Calculated properties

ordered Mg₀.₂₅Cd₀.₂₅Zn₀.₅Te in Cm, -1.5% biaxial strain parallel to (001) | r2SCAN meta-GGA | largest Zn–ligand distance in the first coordination shell: 2.659 Å | relative change in the (001) interplanar spacing: 1.530 %
CdZn₂O₃ (cadmium zinc oxide) in Imm2, +0.75% biaxial strain parallel to (001) | DFT (PBEsol) | lowest q = 0 optical phonon frequency ν_opt (minus sign if imaginary): 77.76 cm⁻¹
Al₂In₄N₃Sb₃ in Cm | SCAN (remark: doubtful: it includes the strain energy of another functional's geometry) | ΔHf: -0.13 eV atom⁻¹
WRe₃B₈ (tungsten rhenium boride) in Imm2 | DFT (PBEsol) | largest Re–ligand distance in the first coordination shell: 2.283 Å
KLaMn₂O₆ (potassium lanthanum manganese oxide) in P4/mmm, FM | r2SCAN meta-GGA | magnetic moment per atom: 0.60 μB per atom
GaLuO₃ (gallium lutetium oxide) in R3 | MACE-MPA-0 (machine-learned potential) | K0: 135 GPa
YTaO₄ (yttrium tantalum oxide) in Pbcn | DFT (PBE) | D_calc: 7.085 g/cm³ | mean nearest-neighbour (NN) spacing: 2.000 Å | cell length a: 4.628 Å | lattice constant b: 12.96 Å | c-axis length: 5.218 Å | average of the 6 shortest interatomic distances from the Y site: 2.265 Å [observed: YTaO4 (phase not stated): density 7.5 g/cm³ (Nb-activated phosphor)]
ordered AlAs₀.₈₇₅Sb₀.₁₂₅ in Pmm2 | DFT (PBEsol) (remark: without LO-TO splitting) | highest Γ-point phonon frequency: 378 cm⁻¹
ordered K₁.₅Na₀.₅CrO₄ in P-3m1, under 3 GPa | DFT (PBE) | calculated minimum direct band gap: 2.917 eV
Zr₃Si₃N₈ in Pm | PET-MAD-S 1.6 (machine-learned potential) (remark: without LO-TO splitting) | highest Γ-point phonon frequency: 1030 cm⁻¹
Zn₂PbPSb in P4mm, under 4 GPa | r2SCAN meta-GGA | volume per atom: 23.5 Å³/atom
NiAs-type SnIr | LDA (VWN)+SOC | N(E) within ~0.2 eV of EF: 0.450 states/eV per atom | average Fermi velocity: 6.488 10⁵ m/s